Calculated properties

## Al4 Co1 Y1 in Cmcm, (0 2 1) surface plane, NSP calculation
DFT (r2SCAN) results
surface energy: 1.6 J/m^2